DFT results

Mg3MnO4 (C2/m); PET-OMat-S (machine-learned potential); modulus of rigidity (Hill average) 96.80 GPa; Young's modulus E in the Hill approximation 237.4 GPa
CrGeO₄ (Cmmm); SevenNet-l3i5 (machine-learned potential); modulus of rigidity (Hill average) 90.33 GPa; Young's modulus E in the Hill approximation 238.4 GPa
PbZrO3 (Pm-3m), at 5 GPa; PET-MAD-S 1.6 (machine-learned potential); modulus of rigidity (Hill average) 90.33 GPa; Young's modulus E in the Hill approximation 234.0 GPa; elastic stiffness constant C11 367.6 GPa; elastic stiffness constant C12 102.1 GPa; elastic stiffness constant C44 69.50 GPa; Poisson's ratio from the Hill-averaged bulk and shear moduli 0.295; vs expt.: PbZrO3 (cubic perovskite, Pm-3m) at ambient pressure: C11 = 180.3 GPa (single crystal, paraelectric phase, softened close to the antiferroelectric transition temperature, Brillouin light scattering), C44 = 71.3 GPa (single crystal, paraelectric phase, about 151 K above the antiferroelectric transition, Brillouin light scattering)
MnFePt6 (I4/mmm); MACE-MPA-0 (machine-learned potential); modulus of rigidity (Hill average) 93.79 GPa; Young's modulus E in the Hill approximation 249.4 GPa; Poisson's ratio from the Hill-averaged bulk and shear moduli 0.330; longitudinal wave velocity of the polycrystalline aggregate 4.577 km s⁻¹; polycrystalline shear wave velocity 2.307 km s⁻¹; ΘD (elastic) 311.6 K
InAuNiZr₂ (Cmmm); PET-OMat-S (machine-learned potential); modulus of rigidity (Hill average) 50.34 GPa; Young's modulus E in the Hill approximation 132.7 GPa
ZrGeN₂ (R3̄m); MACE-MPA-0 (machine-learned potential); modulus of rigidity (Hill average) 42.35 GPa; Young's modulus E in the Hill approximation 116.1 GPa; elastic stiffness constant C11 279.5 GPa; elastic stiffness constant C12 99.84 GPa; elastic stiffness constant C13 85.83 GPa; elastic stiffness constant C33 243.2 GPa
CdHgSTe (P3m1); Stillinger-Weber (force field); modulus of rigidity (Hill average) 20.67 GPa; Young's modulus E in the Hill approximation 54.63 GPa; elastic stiffness constant C11 78.81 GPa; elastic stiffness constant C12 39.48 GPa; elastic stiffness constant C13 34.36 GPa; elastic stiffness constant C33 85.63 GPa
wurtzite ZnTe (P63mc); PBEsol; modulus of rigidity (Hill average) 23.97 GPa; Young's modulus E in the Hill approximation 62.09 GPa; elastic stiffness constant C11 84.88 GPa; elastic stiffness constant C12 37.37 GPa; elastic stiffness constant C13 27.31 GPa; vs expt.: ZnTe (F-43m): shear modulus = 23.5 GPa, Young's modulus = 61.1 GPa